First-principles data

We ran r2SCAN on HSE06 geometries on the niobium–silicon complex (Nb_Hf–Si_Hf) in monoclinic HfO2 in #14 (charge -1, spin 1, about C1 symmetry, nucleus: O with 2 Hf at 2.01 to 2.07 Å and 1 Nb at 2.15 Å, 2.15 Å from the atom with the most spin) and found that its quadrupole coupling eQVzz/h of ¹⁷O is -1.53 MHz and its net spin on the atom (in its Voronoi cell) is 0.071 electrons.
When Cu on Ge's site in rutile GeO2 in P42/mnm (charge +1, spin 2, about C2v symmetry, nucleus: O with 2 Ge at 1.86 Å and 1 Cu at 1.94 Å, 1.94 Å from the atom with the most spin, mean of 2 alike) is calculated with r2SCAN on HSE06 geometries (remark: not a gapped ground state in this method), the quadrupole coupling eQVzz/h of ¹⁷O is 7.72 MHz and the net spin on the atom (in its Voronoi cell) is 0.160 electrons.
When the nitrogen–nitrogen complex (N_O–N_O) in monoclinic ZrO2 (charge -1, spin 1/2, on the O site with 4 Zr at a mean 2.21 Å and the O site with 4 Zr at a mean 2.21 Å, about Ci symmetry, nucleus: O with 4 Zr at 2.15 to 2.30 Å, 2.79 Å from the atom with the most spin, mean of 2 alike) is calculated with PBEsol on HSE06 geometries (remark: this charge is never the stable one; the sign means little, as η is near 1), the quadrupole coupling eQVzz/h of ¹⁷O is 0.66 MHz.
When Ti on Ga's site next to Zn on Ga's site in β-Ga2O3 in C2/m (charge +1, spin 1/2, on the Ga site with 4 O at a mean 1.84 Å and the Ga site with 6 O at a mean 2.00 Å, about C1 symmetry, nucleus: O with 2 Ga at 1.91 to 2.04 Å and 1 Zn at 1.99 Å, with the most spin) is calculated with r2SCAN on HSE06 geometries, the quadrupole coupling eQVzz/h of ¹⁷O is -7.58 MHz and the net spin on the atom (in its Voronoi cell) is 0.626 electrons.